Simulation summary

aqueous [Zn(C2H2O2S)(H2O)4], octahedral, singlet, ligand bound by 1 carboxyl O and 1 thiol S; ligand, in any protonation state: thioglycolate
functional: ωB97M-V/SMD//B3LYP-D4 with no outer waters
Wiberg bond order between zinc and the coordinated carboxyl oxygen: 0.12
Wiberg bond order from Zn to the ligand's thiol S: 0.30
minimum zinc–water Wiberg bond index: 0.07
Zn–H₂O Wiberg bond order (highest value): 0.09

Zn(C7H5O2)(H2O)5⁺ (aq), octahedral, singlet, ligand bound by 1 carboxyl O; ligand, in any protonation state: benzoate
functional: ωB97M-V/SMD//B3LYP-D4 with no outer waters
Wiberg bond order between zinc and the coordinated carboxyl oxygen: 0.15
minimum zinc–water Wiberg bond index: 0.10
Zn–H₂O Wiberg bond order (highest value): 0.12